First-principles data

At the PBEsol level, ordered Li<sub>0.8</sub>Na<sub>0.2</sub>F in No. 139 (remark: doubtful) shows a hole mass (harmonic mean over directions) of 2.259 m_e.
According to LDA (VWN), SrZrO3 in R3m has a hole mass (harmonic mean over directions) of 1.320 m_e.
At the PBE level, PbCdS<sub>2</sub> in No. 8 shows a hole mass (harmonic mean over directions) of 0.944 m_e.
According to PBE, orthorhombic perovskite LaScO<sub>3</sub> (biaxially strained by +1% in the (001) plane) has a hole mass (harmonic mean over directions) of 1.532 m_e.
At the PBE level, Pb2TeO5 in C2/m shows a hole mass (harmonic mean over directions) of 1.424 m_e.
According to r²SCAN+D3(BJ), Ga<sub>4</sub>Al<sub>2</sub>P<sub>3</sub>As<sub>3</sub> in No. 156 ([11-20] axis strained uniaxially by +1%) has a hole mass (harmonic mean over directions) of 0.266 m_e.
At the r2SCAN level, AlB<sub>5</sub>N<sub>6</sub> in No. 189 shows a hole mass (harmonic mean over directions) of 0.964 m_e.
According to r²SCAN+rVV10, RbLiTa<sub>2</sub>O<sub>6</sub> in No. 25 (remark: doubtful) has a hole mass (harmonic mean over directions) of 1.686 m_e.
According to r²SCAN+D3(BJ)-ATM, LaSc<sub>2</sub>LuO<sub>6</sub> in No. 146 (remark: doubtful) has a hole mass (harmonic mean over directions) of 2.358 m_e.
At the PBEsol level, AgZn<sub>2</sub>GaS<sub>4</sub> in No. 31 (fixed AgCd<sub>2</sub>GaS<sub>4</sub> cell) shows a hole mass (harmonic mean over directions) of 0.393 m_e.
At the PBEsol level, ordered Al<sub>0.4</sub>Ga<sub>0.6</sub>P in No. 160 shows a hole mass (harmonic mean over directions) of 0.260 m_e.
According to PBE, BaCeNCl3 in Ima2 (+2.4% biaxial strain in the (001) plane) (remark: doubtful) has a hole mass (harmonic mean over directions) of 4.610 m_e.